Simulation summary

1. the reaction CH3OH* → CH3* + OH* on Ir(111) precovered with 2.5 Me-amd per nm², 1.61 nm² cell, Me-amd: N,N'-dimethylacetamidinate: optB88-vdW//rev-vdW-DF2 (remark: the same calculation in rev-vdW-DF2 missed its lab check on clean surfaces' barriers; a lower path, on which other bonds change too, may exist; it binds differently on the clean surface; the clean surface's cell may differ in width) transition-state energy relative to that on the clean surface, both referenced to the gas phase -0.15 eV
2. clean anatase TiO2(101), C atom (in C9H21O3Ti; bonded to H, O and 2 C; C-O 1.45 Å, C-C 1.51 to 1.52 Å; one of 2 alike) of the adsorbed product of the step Ti(OiPr)4 → Ti(OiPr)3* + OiPr*, surface concentration Γ = 0.86 nm⁻²: HSE06 ΔSCF on r2SCAN+rVV10 geometries (remark: not checked against measurements; the product may have lower forms) core-level C 1s binding-energy shift (relative to C bonded to H, O and 2 C in gaseous Ti(OiPr)4) 0.22 eV
3. p(2×2)-reconstructed clean Si(100) with buckled dimers, one impact of a neutral 50 eV Ar atom, incident at 55° from the normal, on a line that passes 1.52 Å from Si 0.7 Å below the top and 1.34 Å from Si 1.4 Å below the top, slab at 0 K, depths below the host's highest atom, negative above it: r2SCAN molecular dynamics (remark: one trajectory, not a mean) E_k(projectile) at t = 290.8 fs 1.07 eV
4. reaction Al(CH3)3* → Al(CH3)2* + CH3* on Al-terminated γ-TiAl(110) precovered with 8.8 Cl per nm², slab area 1.37 × 10⁻¹⁴ cm² per cell: r2SCAN+rVV10//rev-vdW-DF2 (remark: this method puts whole depositions too far uphill; the surface itself rearranges; the layer rearranges into a lower form than its reference; an adsorbed state may be short-lived; the layer has a lower arrangement that the search missed; the search may have missed a lower arrangement of the layer; may include a further rebuilding of the surface; the layer is metastable; the slab's lower magnetic state isn't used) reaction energy relative to isolated adsorbed species, without coadsorbate interactions -0.63 eV
5. a-SiO2 (4.1 OH/nm²), surface O atom (bonded to Si, and to Si of the adsorbate; 0.3 Å below the adsorbate-free surface's top heavy atom; one of 2 alike) beside the adsorbed product of the step O-H* + O-SiI3* → (O)2SiI2* + HI (earlier: SiI4 binds at O-H and loses I as HI), surface concentration Γ = 0.69 nm⁻²: r2SCAN ΔSCF on r2SCAN+rVV10 geometries (remark: its lab check passed, but had no case like this; one small patch, and a learned potential made the glass; the surface is metastable, as it has a lower form; the product may have lower forms) E_B(O 1s) (adsorbate-free surface E_vac = 0, calibrated to one experimental line) 538.26 eV, ΔBE(O 1s) vs. the substrate peak 0.05 eV, O 1s BE shift from the substrate line (initial-state part only) 0.24 eV, final-state contribution to the O 1s core-level shift relative to the substrate peak -0.19 eV
6. molybdenite (moly disulfide) (P6_3/mmc), nitrogen-fluorine pair (N_S–F_S), 2H polytype, at the measured lattice, charge -1, Cs symmetry, local vibrational mode: the 2nd highest of 5: r2SCAN meta-GGA isotopic shift in harmonic frequency on replacing the defect's ¹⁴N with ¹⁵N -18.4 cm⁻¹
7. alpha-Al2O3 (R-3c), Mg on Al's site next to interstitial Cu, charge -1, spin 1/2, about C3 symmetry, nucleus: O with 4 Al at 1.92 to 2.05 Å and 1 Cu at 2.18 Å, 3.9 Å from the atom with the most spin, mean of 3 alike: HSE06 hybrid DFT (remark: this charge is never the stable one) net p-electron spin within the atom's projector augmented-wave sphere 0.001 electrons
8. wurtzite BeO (P63mc), Fe on Be's site: HSE06 hybrid DFT (remark: less sure for a partly filled d or f shell; a charge may not be stable; the carriers may be the host's own; the host's gap may be too narrow; this method missed its lab check) trap level E_t − E_v (+/2+) 0.05 eV, trap depth E_c − E_t (+/2+) 9.52 eV
9. gas-phase addition W((CH3)3CN)2(N(CH3)2)2 + SiH2Cl2 → W(SiH2ClNC(CH3)3)((CH3)3CN)(N(CH3)2)2Cl: ωB97M-V//ωB97X-D3(BJ) (remark: not checked against measurements) enthalpic barrier at 298 K from infinitely separated reactants along the singlet reaction path 21.4 kJ/mol
10. the gas-phase oxygen transfer IrCl3 + N2O → IrOCl3 + N2: ωB97X-D3(BJ) q(Ir) (Hirshfeld, reactant 1) 0.28 e, reacting N-O bond distance in reactant 2 1.18 Å, MBO(N–O) for the reacting bond in the second reactant 1.74, q_Hirshfeld(N) at the reaction site in reactant 2 0.22 e
11. sphalerite-type ZnS(110) carrying one H2S per surface Zn atom, one in three dissociated to SH and H, reaction S-H* + SiH3(NiPr2) → S-SiH3* + HNiPr2 (first ligand exchange), slab model with a 1.22 nm² lateral cell: RPBE//r2SCAN+rVV10 (remark: not checked against measurements; the reference surface relaxed to a lower form) adsorption energy of the reactant before it reacts (negative values mean binding) 0.39 eV, reaction energy with both reactants and products at infinite separation 0.81 eV, reaction energy at the most stable site found, from separated reactants to separated products -0.37 eV, reaction energy from separated reactants to adsorbed products, before desorption 0.58 eV, desorption energy of the gas-phase product 0.23 eV
12. gaseous AsMe2(OtBu), name: (tert-butoxy)dimethylarsine: binary-encounter-Bethe (BEB) theory on G0W0 levels//ωB97X-D3(BJ) (remark: not checked against measurements) total electron impact ionisation cross-section at 10 eV 0.285 Å², total electron impact ionisation cross-section at 12 eV 1.01 Å², total electron impact ionisation cross-section at 15 eV 3.30 Å², total electron impact ionisation cross-section at 20 eV 8.83 Å², total electron impact ionisation cross-section at 30 eV 16.7 Å², total electron impact ionisation cross-section at 50 eV 23.0 Å²
13. Pt (Fm-3m), free-standing 1.13 nm thick (111) film, 5 atomic layers, with 7.5 Cl atoms/nm² adsorbed in an ordered layer on the top face, 300 K, current along [10-1]: RPBE on rescaled PBEsol geometries (remark: not checked against measurements; the adsorbed atoms are so close that they probably repel and overlap) ballistic conductance per unit width G/W 20.4 G₀/nm, ballistic electrical conductance divided by cross-section area 1.37 ×10¹⁵ S/m², ballistic conductance per unit area relative to bulk 0.682, conductivity relative to bulk at the same constant relaxation time 0.404, fraction of the adsorbate-free film's ballistic conductance along the same lattice direction 0.748
14. step SiCl3CH3* → CH3* + SiCl3* on the (131) surface of C54-TiSi2 (a < b < c) with Si/Ti termination: optB88-vdW//rev-vdW-DF2 (remark: not checked against measurements) reaction energy relative to isolated adsorbed species, without coadsorbate interactions -0.93 eV
15. monoclinic hafnium(IV) oxide (P2_1/c), nitrogen-indium pair (N_O–In_Hf), lowest-energy structure taken separately for each charge: DD-r2SCAN (remark: not checked against measurements) trap level E_t − E_v (+/3+) 1.95 eV, d(E_T − E_V)/dp, +3/+1 level -13 meV/GPa, pressure coefficient of the depth of the (+3/+1) charge transition level below the conduction band edge 21 meV/GPa
16. film of SiO2 on (001) Si0.75Ge0.25 fully strained to Si, Si atom (bonded to 3 Si at 2.35 to 2.54 Å; 2.1 Å from the defect's centre; 6.2 Å into the Si0.75Ge0.25 from the interface) at a Ge vacancy (charge 0; 7.7 Å into the Si0.75Ge0.25 from the interface) in a stack: PBEsol ΔSCF on HSE06 geometries (remark: atoms' shifts narrowly missed their lab check; one small model of the interface; the alloy is an ordered stand-in; the frozen core made Si's shifts 12% too large in test molecules) Si 2p BE shift (reference: mean line position inside defect-free Si0.75Ge0.25) -0.13 eV, Si 2p binding energy shift due to initial-state effects, relative to the line averaged over the Si0.75Ge0.25 interior before the defect is introduced 0.43 eV, screening part of ΔBE(Si 2p) vs. avg. BE inside defect-free Si0.75Ge0.25 -0.56 eV